DFT results

(101) face of α-cristobalite (SiO₂) bearing 4.9 silicon–hydrogen bonds per square nanometer, bis(ethylbenzene)molybdenum adsorbed, surface cell area 1.63 nm²; r²SCAN+rVV10 (remark: not checked against measurements); energy of molecular adsorption, with negative values meaning bound: -0.58 eV
disordered RuO2 layer on Ru(0001), with 3.8 OH per nm² (a model of ruthenium's native oxide), reaction O-H* + Ru(tmm)(CO)3 → O-Ru(CO)3(tmm·H)* (Ru(tmm)(CO)3 = tricarbonyl(trimethylenemethane)ruthenium) at a full inhibitor layer of pyridine (bound by pyridine → pyridine*; 1.9 per nm²), less one molecule per cell,, 1.57 nm² cell, gas at 10 Pa; transition-state theory on r²SCAN+rVV10 (remark: not checked against measurements; from a constrained structure, not a true saddle; its electronic state is in doubt; one patch of a glass that a learned potential made; other bonds change too; the product can fall back, so it assumes a further step that takes 1 s; the true top may be higher; with estimated vibrations); log₁₀ of the net reaction rate per surface site (s⁻¹) at 150 °C, side reactions ignored: -2.4; log₁₀ of the net reaction rate per surface site (s⁻¹) at 250 °C, side reactions ignored: -3.6; log₁₀ of the net reaction rate per surface site (s⁻¹) at 350 °C, side reactions ignored: -5.2
bare Cu(111), reaction 2 PC6H6O3* → PC6H6O2* + PC6H5O3* + HO* at a full inhibitor layer of phenylphosphonic acid (bound by PhPO3H2 → PC6H6O3* + ½ H2; 4.7 per nm²), 1.48 nm² cell; rev-vdW-DF2//r²SCAN+rVV10 (remark: r2SCAN+rVV10 missed its lab check on layers' densities and losses; other bonds change too; the products may lie far above their lowest places); ΔE_rxn (adsorbed products): 2.21 eV
bare (111) face of platinum, reaction MoCl5 → MoCl4* + Cl* at a full inhibitor layer of pyridine (bound by pyridine → C5H4N* + ½ H2; 4.2 per nm²), surface cell area 1.67 nm²; rev-vdW-DF2//r²SCAN+rVV10 (remark: not checked against measurements; a product has no bond to the surface, and might desorb); E(adsorbed products) − E(separated reactants): -0.99 eV